Calculated properties

Calculations on the gas-phase dissociative electron attachment e⁻ + iPrCpH → iPrCp⁻ + H (parent molecule: 1-isopropylcyclopentadiene) with ωB97M-V//ωB97X-D3(BJ) (remark: not checked against measurements) yield a reaction threshold energy from thermochemistry at 0 K of 1.68 eV. Calculations on the gas-phase dissociative ionization e⁻ + GeMe2I → GeMe2⁺ + I + 2 e⁻ with ωB97M-V//ωB97X-D3(BJ) (remark: not checked against measurements) yield a reaction threshold energy from thermochemistry at 0 K of 9.62 eV.